First-principles data

DFT (PBE) gives rhombohedral La2 Te3 (space group R-3m, rhombohedral) a net magnetization of 0.00 μB per atom.
DFT (PBE) predicts that InP3 (space group R-3m) has a net magnetization of 0.00 μB per atom.
r²SCAN+rVV10 predicts that rhombohedral B2 Li1 Na1 O4 (space group R3, rhombohedral) has a net magnetization of 0.00 μB per atom.
DFT (r2SCAN) gives tetragonal Ba1 Ga1 Mn1 (space group P4/nmm, tetragonal) (remark: the magnetic order is undecided) a net magnetization of 0.00 μB per atom.
DFT (r2SCAN) gives Ti5Be2B4 (space group P-4m2) (remark: the magnetic order is undecided) a net magnetization of 0.02 μB per atom.
r²SCAN+U predicts that Co2(AsO4)Cl (space group P21/m) has a net magnetization of 0.00 μB per atom.
r²SCAN+rVV10 predicts that NaAl3P2Se2 (space group P-4m2) has a net magnetization of 0.00 μB per atom.
r²SCAN+D4 gives monoclinic Al2 Bi3 Br9 Te3 (space group Cm, monoclinic) a net magnetization of 0.00 μB per atom.
DFT (PBE) predicts that PbB2S4 (space group Cc) has a net magnetization of 0.00 μB per atom.
r²SCAN+rVV10 gives MgAgSb (space group F-43m) a net magnetization of 0.00 μB per atom.
hybrid DFT (HSE06) predicts that trigonal Ca1 Mg2 Sb2 (space group P-3m1, trigonal) has a net magnetization of 0.00 μB per atom.
DFT (r2SCAN) gives CsCl-type ZrZn a net magnetization of 0.00 μB per atom.